Simulation summary

With PBEsol on r²SCAN+rVV10 geometries, we obtain for a vacuum-separated Hf$_{0.5}$Zr$_{0.5}$O$_2$ (001) slab containing 6 cation layers and constructed from the monoclinic structure (space group P21/c) (Hf and Zr in alternate planes, 2×1 cell, bare, doped with 2 Lu for Hf and 1 O vacancy per 53 Å² cell, dopants in the outermost cation layer at the face with the lower vacuum level before doping) (remark: not checked against measurements) a solution energy (taking up bixbyite Lu2O3 and giving off monoclinic HfO2) of -0.073 eV per Lu and a change on doping in the vacuum-level step (face with the higher vacuum level before doping minus face with the lower vacuum level before doping) of 0.41 eV.
Calculations on a vacuum-separated HfO$_2$ (001) slab containing 6 cation layers and constructed from the monoclinic structure (space group P21/c) (2×1 cell, bare, doped with 2 Lu for Hf and 1 O vacancy per 53 Å² cell, dopants in the outermost cation layer) with one-shot HSE06 on r²SCAN+rVV10 orbitals and geometries (remark: not checked against measurements) yield a solution energy (taking up bixbyite Lu2O3 and giving off monoclinic HfO2) of 0.025 eV per Lu.